Computed values

CaPdGaGe (R3m, No. 160) | GGA-PBEsol (remark: without LO-TO splitting) | highest-frequency Γ mode without LO–TO splitting 223 cm^-1
AgNiSn (P4/nmm, No. 129) | MACE-MPA-0 (machine-learned potential) (remark: without LO-TO splitting) | highest-frequency Γ mode without LO–TO splitting 174 cm^-1
In4Al3As2Sb5 (R3m, No. 160) | MACE-MPA-0 (machine-learned potential) (remark: without LO-TO splitting) | highest-frequency Γ mode without LO–TO splitting 309 cm^-1
LiMgN3O6 (R3m) | GGA-PBEsol (remark: without LO-TO splitting) | highest-frequency Γ mode without LO–TO splitting 1411 cm^-1
ordered Mg0.5Zn0.25Cd0.25S (I-4, No. 82) | MACE-MPA-0 (machine-learned potential) (remark: without LO-TO splitting) | highest-frequency Γ mode without LO–TO splitting 328 cm^-1
ordered NaSe0.75S0.25 (P3m1, No. 156) | MACE-MPA-0 (machine-learned potential) (remark: without LO-TO splitting) | highest-frequency Γ mode without LO–TO splitting 348 cm^-1
Ba2GeSiN4 (I-4) | r²SCAN (remark: without LO-TO splitting) | highest-frequency Γ mode without LO–TO splitting 885 cm^-1
Mg4Au4GaSn3 (P-43m, No. 215), fixed Mg4Au4Al3Ga cell | r²SCAN (remark: without LO-TO splitting) | highest-frequency Γ mode without LO–TO splitting 281 cm^-1